Computed values

At the RPBE level, C at the S position in 2H-WS2 (2H polytype, at the measured lattice, charge -2, C3v symmetry) shows an interatomic distance d_C–W from the defect C, averaged over 3 adjacent W atoms of 2.041 angstrom.